Calculated properties

formula, symmetry, system, functional, remark, result
Hf₀.₂₅Zr₀.₇₅O₂ in the tetragonal P42/nmc phase with 3.12% titanium substitution on the cation sublattice, -, "zero stress, one Zr₂₄Hf₇TiO₆₄ special quasirandom structure (SQS)", DFT-LDA, not checked against measurements, minimum pseudocubic lattice parameter 5.021 Å; length of the middle pseudocubic axis 5.021 Å; longest pseudocubic axis 5.104 Å
HfS₂, P-3m1, "1T polytype, shear on the (0001) plane along [2-1-10], all other stress components relaxed", r2SCAN+rVV10, "the indices depend on the axes' setting, which may be turned 180° about c from the usual one", strain normal to the shear plane at 9.5% shear strain 1.4 %; strain normal to the shear plane at 10.5% shear strain 1.7 %; strain normal to the shear plane at 14% shear strain 2.3 %
hydroxylated β-Ga₂O₃(010) surface with 5.8 terminal and 5.8 bridging OH groups per nm², -, "C atom (in C4H10GaO; bonded to 3 H and C; one of 2 alike) of the adsorbed product of the step O-GaEt2* + N2O → O-GaEt(OEt)* + N2 (earlier: GaEt3 binds at O-H and loses Et as C2H6), surface coverage 0.73 nm⁻²", PBEsol ΔSCF on r2SCAN+rVV10 geometries, "its lab check passed, but had no case like this; the product may have lower forms", "C 1s core-level binding energy (CLBE, from the surface's pre-adsorption vacuum level, aligned to one measured peak) 290.01 eV"
Hf(NH₂)Br₂* → HfBr₂* + NH₂* on Hf/N-terminated HfN(100), -, -, harmonic transition-state theory on r2SCAN+rVV10//rev-vdW-DF2, the same calculation in rev-vdW-DF2 missed its lab check on barriers, "base-10 logarithm of the forward reaction rate constant in s⁻¹ at 200 °C 1.3; base-10 logarithm of the forward reaction rate constant in s⁻¹ at 300 °C 3.3; base-10 logarithm of the forward reaction rate constant in s⁻¹ at 400 °C 4.8; lg(k_rev/s⁻¹) at 300 °C, site-normalised, unit coverages 8.4"
"atomic Cl adsorbed on 4H-SiC(0001), with one H on each top Si atom", -, "coverage 1.02 per nm², reacted: HCl (with H from the surface, unbound)", rev-vdW-DF2//r2SCAN+rVV10, not checked against measurements, reactive adsorption energy (against half a free Cl2 molecule) 0.47 eV
CH₂CH₂OH(ad) on a Rh(111) slab preloaded with 1.9 C5H4Et groups per nm², -, lateral cell area: 1.57 nm², rev-vdW-DF2, this method missed its lab check on clean surfaces, "formation energy relative to CH₄(g), H₂O(g) and H₂(g) 1.58 eV"
wet-etch step in which H₃PO₄ in water breaks the Al-N bond of the AlN cluster model Al(NH₂)₂(NH₃)-NHAl(NH₂)₂(NH₃), -, "3 extra explicit H2O, [etchant] = 1 M, incoming ligand coordinates to the metal first", PBE0-D3(BJ)/SMD//B3LYP-D4, "this method missed its lab check; the change with temperature is unreliable; the metal has fewer neighbors than in many solids, so may react far more easily than its film; the metal may hold too few waters; ωB97M-V's barriers on metals are below measured ones; forms with a further bridge, which can be much lower, were left out", lg(k/s⁻¹) per bond from Eyring theory at 80 °C and c(etchant) = 1 mol/L 5.4; lg(k/s⁻¹) per bond from Eyring theory at 160 °C and c(etchant) = 1 mol/L 6.9
bare wurtzite ZnO(10-10), -, "ordered monolayer of the alcohol C4H10O (R-OH → RO* + H*, R = butyl, H* on a surface anion), molecular coverage 2.98 nm⁻², 1 per periodic cell", rev-vdW-DF2, this kind of calculation missed its lab check; such changes were mostly too negative, "change in work function after coating, taken as the vacuum-level step with band bending neglected -0.47 eV"
gaseous ZrOI2, -, name: diiodooxozirconium, G0W0@ωB97X-D3(BJ)//ωB97X-D3(BJ), not checked against measurements, "ionization energy of occupied level 1, counted from the highest, degenerate levels grouped 10.1 eV; ionization energy of occupied level 2, counted from the highest, degenerate levels grouped 10.4 eV; ionization energy of occupied level 3, counted from the highest, degenerate levels grouped 10.7 eV; ionization energy of occupied level 4, counted from the highest, degenerate levels grouped 11.6 eV; ionization energy of occupied level 5, counted from the highest, degenerate levels grouped 12.3 eV; ionization energy of occupied level 6, counted from the highest, degenerate levels grouped 12.5 eV"
formation of RuOCl₄ and N₂ from RuCl₄ and N₂O by gas-phase O-atom transfer, -, -, ωB97X-D3(BJ), -, N–O interatomic distance for the bond undergoing reaction in the second reactant 1.18 Å; Mayer bond order of the reacting N-O bond in the second reactant 1.74; q_Hirshfeld(N) at the reaction site in reactant 2 0.22 e
"InGaZnO₄ (amorphous, surface OH: 6.9 nm⁻²)", -, "band of the Ga-O stretch of O bonded to Ga and Mo (mixed with the Mo-O stretch of O bonded to Ga and Mo; one mode per cell) at the reacting site after the step O-H* + MoO2Cl2 → O-MoO2Cl* + HCl, A_cell = 1.2 nm²", DFT (PBEsol), "not checked against measurements; one small patch, and a learned potential made the glass; the product may have lower forms; less sure, as it couples to atoms that were held; rough, from few k-points", IR intensity per cell summed over both in-plane directions 5.3 km/mol
GaInAs₂, -, "knocked-on gallium atom, single 24.8 eV PKA trajectory in CuAu-ordered zinc blende, 144-atom cell, T = 0 K, struck atom bonded to 4 As, kick [0.32 -1 -0.62] at 23° from the nearest bond, line passing 1.0 Å from the As atom 2.3 Å ahead", r2SCAN molecular dynamics, -, time to peak potential energy 179.2 fs; recoil atom displacement at peak potential energy 3.54 Å; closest approach between any two arsenic atoms in the cell 2.09 Å; As–Ga distance of closest approach in the simulation cell 1.64 Å; As–In distance of closest approach in the simulation cell 2.17 Å; closest approach between any two gallium atoms in the cell 2.23 Å
a-HfO₂/a-In₃GaZn₂O₈ stack, -, O atom (bonded to 3 Hf at 2.03 to 2.12 Å; 2.4 Å from the defect's centre; 3.2 Å into the amorphous HfO2 from the interface) at an O vacancy (charge 0; 5.5 Å into the amorphous HfO2 from the interface) in a stack, r2SCAN ΔSCF on HSE06 geometries, atoms' shifts narrowly missed their lab check; one small model of the interface, core-level shift (CLS) of O 1s from its mean binding energy inside the pristine (defect-free) amorphous HfO₂ -0.07 eV
the reaction Zr(C2H5)Br3* → ZrBr3* + C2H5* on Al-terminated D023-ZrAl3(110), -, -, optB88-vdW//rev-vdW-DF2, this method puts whole depositions too far uphill, ΔE of reaction with adsorbates at infinite separation 0.35 eV
interstitial Cl in amorphous In-Ga-Zn-O with an In:Ga:Zn atomic ratio of 1:3:2, -, averaged across sites, DD-PBE0, a learned potential made the glass; not checked against measurements; a lower hop is often missed; one hop doesn't show how mobile it is, "minimum Cl jump barrier, charge state -1 1.35 eV"
Ru, P6₃/mmc, "Si atom adsorption on the (0001) surface, close-packed A step with fourfold microfacet, stepped (01-19) without reconstruction (A and B steps alternate, average terrace width 10.5 Å), Si* in a terrace-center fcc hollow, 3-fold coordinated by terrace Ru, 8.1 Å of step per Si*", DFT (PBEsol), -, height h above the ideal (unrelaxed) terrace 1.76 Å; minimum Si-Ru distance 2.37 Å
water-induced Ga–P bond scission in aqueous Ga(OH)₂(H₂O)-PH₂ (a molecular model of GaP), -, "1 further explicit water, in pure water, hydrolysis", ωB97M-V/SMD//B3LYP-D4, this method missed its lab check; includes the metal's uptake of water; the metal may hold too few waters, electronic energy of the second saddle point (Ga-P breaking) relative to the separated-reactant asymptote -26.6 kJ/mol
hydroxylated (-111) face of monoclinic-phase HfO₂ with singly coordinated OH at 2.3 nm⁻² and bridging OH at 2.3 nm⁻², -, "band of the Mo-O stretch of O bonded to Hf and Mo (one mode per cell) at the reacting site after the step O-MoF5* + H2O → O-MoF4(OH)* + HF (earlier: MoF6 binds at O-H and loses F as HF), A_cell = 1.3 nm²", DFT (PBEsol), "other bonds also changed, which the equation doesn't show; the product may have lower forms", bond length averaged over the stretching bonds 1.726 Å
germanium (100) surface in the 2×1 reconstruction with one hydrogen atom bonded to each dimer atom, -, "Si atom (in Cl5Si2; bonded to 3 Cl and Si) of the adsorbed product of the step Ge-H* + Si2Cl6 → Ge-Si(SiCl3)Cl2* + HCl (SiCl3 = trichlorosilyl), surface coverage 0.78 nm⁻²", r2SCAN+rVV10, the product may have lower forms, shortest Si–Cl bond length 2.03 Å; largest bond length d(Si–Cl) 2.05 Å; interatomic distance between bonded Si atoms 2.33 Å; perpendicular height above the outermost heavy atom of the adsorbate-free substrate 3.9 Å
intermediate in the aqueous cleavage of the Si-Si bond of SiH2(SiH3)-SiH3 (a cluster model of silicon) by F⁻, -, "no further explicit waters, etchant at 1 mol/L, associative path; at this point: adduct", B3LYP-D4/C-PCM, -, "Si(central)–Si(leaving) bond length 2.507 Å; silicon–fluorine distance in the new bond 1.796 Å; ∠(new bond, bond to LG) 177 degrees"
cubic CdTe, -, germanium substitutional on tellurium, DD-RSH-CAM, a charge may not be stable; a further charge may be stable, q_max (stable charge states) 4 e
amorphous Ga-Zn oxide (Ga:Zn = 5:1), -, "Ga atom (bonded to 4 O; 3.76 Å from the defect) at interstitial H (charge +1; as a hydroxyl; nearest metals Ga at 2.3 Å, Zn at 2.4 Å, Zn at 2.8 Å, Ga at 3.0 Å and Ga at 3.3 Å)", DFT (r2SCAN), such values missed their lab check; a learned potential made the glass, ⁷¹Ga quadrupole coupling constant (C_Q) 17.9 MHz; EFG asymmetry parameter η 0.46
amorphous indium-zinc oxide (1:5 In:Zn), -, "Zn atom (bonded to 4 O; 2.55 Å from the defect) at interstitial H (charge +1; as a hydroxyl; nearest metals Zn at 2.4 Å, Zn at 2.5 Å, Zn at 2.5 Å, Zn at 2.6 Å and Zn at 2.6 Å)", DFT (r2SCAN), "not checked against measurements; a learned potential made the glass; includes a lasting rearrangement of the glass; without the cell's charged background, about 0.2 eV higher per unit of positive charge; with the core hole its sign may differ", "initial-state Zn 1s core-level shift (CLS) from the mean Zn binding energy in the defect-free film 0.01 eV; Zn 1s binding energy shift without final-state effects, relative to the same atom in the absence of the defect 0.14 eV"
Nb₄N₃, I4/mmm, "manganese substitutional on nitrogen, most stable of the symmetry-inequivalent sites, chemical-potential limits from the pure elements or the onset of spontaneous vacancies, other compounds neglected", PBEsol on r2SCAN geometries, not checked against measurements, "Mn impurity formation energy in the Nb-rich limit, referenced to bulk Mn 3.57 eV; Mn impurity formation energy in the N-rich limit, referenced to bulk Mn 6.28 eV"